Computed values

crystal & case & method & remark & shortest Si-Se distance (Si with 5 neighbors) [Å] & longest Si-Se distance (Si with 5 neighbors) [Å] \\
\hline
monolayer SiSe (SnS type) & relaxed from a polar start & r2SCAN+rVV10 & not checked against measurements; another form is lower than the polar one & 2.44 & 3.62 \\